Computed values

Within mBJ, zinc-blende cadmium sulfide is found to have a theoretical Eg of 2.6 eV. Experimentally, it has a band gap of 2.42 eV (sphalerite, 298 K).

Within HSE06 hybrid DFT, AgInSSe (I212121) is found to have a theoretical Eg of 1.2 eV.

BaMg5P4 (P-3m1) (+1.5% uniaxial strain along [1-100]) was studied in DD-r²SCANH, where its theoretical Eg equals 1.8 eV.

WPt2 (Cmcm) was studied in HSE06 hybrid DFT, where its theoretical Eg equals 0.0 eV.

Mo3N (P6322) (on the lattice of Ti3N) was studied in HSE06 hybrid DFT, where its theoretical Eg equals 0.0 eV.

Within HSE06 hybrid DFT, monoclinic Ag2VPO6 (#12) (biaxially strained by -1% in the (010) plane) is found to have a theoretical Eg of 3.2 eV.

tetragonal BaPdInSi2 (barium palladium indium silicide) (#107) was studied in HSE06 hybrid DFT, where its theoretical Eg equals 0.0 eV.

Within HSE06 hybrid DFT, Ge3C (P3m1) (-1.6% biaxial strain in the (10-10) plane) is found to have a theoretical Eg of 0.0 eV.

monoclinic intermetallic TaAu5 (#12) was studied in r²SCAN+SOC, where its theoretical Eg equals 0.0 eV.

orthorhombic ScZnRhO4 (scandium zinc rhodium oxide) (#74) (+1.5% (100) biaxial strain, out-of-plane dimension fixed) was studied in evGW0@r²SCAN, where its theoretical Eg equals 2.4 eV.

trigonal SiGe4C (#156) (at 4.5 GPa) was studied in HSE06 hybrid DFT, where its theoretical Eg equals 0.0 eV.

Within HSE06 hybrid DFT, zinc-blende beryllium telluride (+1% [001] uniaxial strain, lateral dimensions fixed) is found to have a theoretical Eg of 2.7 eV. As measured, unstrained BeTe (zinc blende, F-43m) has a band gap of 2.8 eV (300 K, indirect, optical reflection).

Al2TeS4 (C2/m) (on the lattice of Ga2TeS4) was studied in HSE06+D3, where its theoretical Eg equals 2.6 eV.

Within DFT (PBEsol), Ru4PtAl5 (P4/mmm) (on the lattice of Co4PtAl5) is found to have a theoretical Eg of 0.0 eV.

NbMo2SiC4 (P3m1) was studied in optB86b-vdW, where its theoretical Eg equals 0.0 eV.

tetragonal ordered Ba0.25Sr0.75NiSi (#107) (at 1 GPa) was studied in HSEsol+SOC, where its theoretical Eg equals 0.0 eV.

Within HSE06 hybrid DFT, rhombohedral ordered Cd0.8Zn0.2S0.6Te0.4 (#160) is found to have a theoretical Eg of 0.7 eV.

Within TPSS, YGaCO (R-3m) (-4.5% uniaxial strain along [1-100], other dimensions held) is found to have a theoretical Eg of 0.5 eV.

Within HSE06 hybrid DFT, tetragonal Ti2ZrVGe2 (titanium zirconium vanadium germanide) (#115) (biaxially strained by -1% in the (001) plane) is found to have a theoretical Eg of 0.0 eV.

Within HSE06 hybrid DFT, trigonal lithium hexafluorozirconate is found to have a theoretical Eg of 9.0 eV.

Within HSE06 hybrid DFT, MgHg2Be2S5 (Imm2) is found to have a theoretical Eg of 1.8 eV.

Sn3ZnO4 (Amm2) was studied in DFT-LDA, where its theoretical Eg equals 0.7 eV.

Within HSE06 hybrid DFT, trigonal Mn2RuC6P6 (#162) (remark: not the ground state) is found to have a theoretical Eg of 0.7 eV.

Within r²SCAN+rVV10, monoclinic SnFe2I6 (tin iron iodide) (#12) (remark: doubtful: two programs disagree under rVV10) is found to have a theoretical Eg of 0.9 eV.

Within DFT (PBEsol), cubic ordered IrAl0.5Ga0.5 (#225) (using the Ir2ZnGa cell parameters) is found to have a theoretical Eg of 0.0 eV.

hexagonal GaBNAs (#187) (biaxially strained by -1% in the (0001) plane) was studied in rev-vdW-DF2 (remark: doubtful: the gap is so narrow that the bands may be crossed or inverted), where its theoretical Eg equals 0.1 eV.

Zn4SSeTe2 (I-42m) was studied in r²SCAN+D3(BJ)-ATM, where its theoretical Eg equals 1.5 eV.

trigonal NbHf5C6 (niobium hafnium carbide) (#164) was studied in HSE06 hybrid DFT, where its theoretical Eg equals 0.0 eV.

Within HSE06 hybrid DFT, orthorhombic Rh3Pd3Zn3InGa2 (#35) is found to have a theoretical Eg of 0.0 eV.

monoclinic ordered In0.5Ga0.25Al0.25Te (#5) was studied in evGW0@r²SCAN, where its theoretical Eg equals 1.4 eV.

Within evGW0@r²SCAN, cubic SrCaAuSb (strontium calcium gold antimonide) (#216) (ε_[100] = -0.75%, uniaxial) is found to have a theoretical Eg of 0.8 eV.

trigonal GaBP2 (#156) (+2% [1-100] uniaxial strain, lateral dimensions fixed) was studied in r²SCAN+D3(BJ), where its theoretical Eg equals 0.6 eV.